| Formula | Space group | Case | Theory | Remark | Result |
|---|---|---|---|---|---|
| La2IrRhAu | Pm | - | r²SCAN | - | mass density 10.96 g/cm³; mean nearest-neighbour distance 2.803 Å; average distance d<sub>avg</sub> from Rh to the 7 nearest atoms 2.834 Å; average distance d<sub>avg</sub> from Ir to the 7 nearest atoms 2.851 Å |
| tetragonal LaRh<sub>2</sub>Cu<sub>4</sub> | I4/mmm | Zr<sub>La</sub>, 1-in-4 replacement | r²SCAN | - | density of electronic states g(E) within roughly 0.4 eV on either side of the Fermi level 0.744 states/eV per atom |
| TiCu2Al4 | R3m | - | r²SCAN | - | density of electronic states g(E) within roughly 0.2 eV on either side of the Fermi level 0.466 states/eV per atom |
| rhombohedral KInCl<sub>3</sub> | R3 | - | PBEsol | - | ΔH<sub>f</sub> -1.46 eV per atom |
| tetragonal CaLa<sub>2</sub>Zn | P4mm | V<sub>Zn</sub>[0], 32-atom supercell, referenced to the pure elements | PBEsol | doubtful | formation energy 0.87 eV |
| Cu2SiSe3 | Imm2 | (010) surface, 11.5 Å film | LDA | - | density of electronic states g(E) within roughly 0.2 eV on either side of the Fermi level 0.083 states/eV per atom |
| orthorhombic WMo<sub>2</sub>VSe<sub>8</sub> | Pmm2 | Vac<sub>Se</sub>[0] (next to 2 Mo and 1 V), cell size N<sub>atoms</sub> = 24 | MS-PBEl | - | density of electronic states g(E) within roughly 0.4 eV on either side of the Fermi level 0.271 states/eV per atom; spin polarization around the Fermi energy -13.54 %; M<sub>tot</sub> per cell 1.765 Bohr magnetons; largest single-site spin moment (m<sub>max</sub>) 1.327 Bohr magnetons |
| monoclinic NaVO<sub>2</sub>F<sub>2</sub> | P2<sub>1</sub> | - | HSE06 | - | calculated widest gap in the density of states around E<sub>F</sub> 4.071 eV; calculated occupied-unoccupied gap 4.071 eV |
| tetragonal RhPt<sub>5</sub>Pd<sub>4</sub> | P4/mmm | (110) slab, slab thickness = 3.9 Å | r²SCAN | - | work function 5.47 eV |
| monoclinic PdSn<sub>4</sub> | C2/m | Au<sub>Pd</sub>, 1-in-6 replacement | rev-vdW-DF2 | - | density of electronic states g(E) within roughly 0.4 eV on either side of the Fermi level 0.442 states/eV per atom |
| monoclinic Zr<sub>4</sub>C<sub>2</sub>O | C2/m | - | r²SCAN | - | shortest interatomic distance d<sub>min</sub> 2.270 Å |
| tetragonal Ti<sub>3</sub>Ru<sub>2</sub>Pt | P4/mmm | (101) slab, slab thickness = 11.7 Å | PBEsol | - | work function 3.79 eV |